{"compound": "AuFePd6", "space_group": "P4/mmm", "method": "DFT-r2SCAN", "bulk modulus B [GPa]": 179}